DFT results

Q: What does DFT (r2SCAN) give for InTiO$_2$ in C2/m?
A: The bulk modulus B$_0$ is 139 GPa.